Simulation summary

compound & symmetry & method & result \\
\hline
rhombohedral Ge1 Na2 S4 Sr1 & R3c, #161 & r2SCAN & K/G 1.78; longitudinal wave velocity 4.37 km/s; shear-wave speed c$_{s}$ 2.48 km/s; average sound speed v$_{avg}$ 2.76 km/s; Debye temperature (Θ$_{D}$) 287 K; minimum phonon thermal conductivity 0.63 W/m·K \\
tetragonal Ca1 Co1 N1 & P4/mmm, #123 & HSE06 & calculated minimum direct energy gap 0.76 eV \\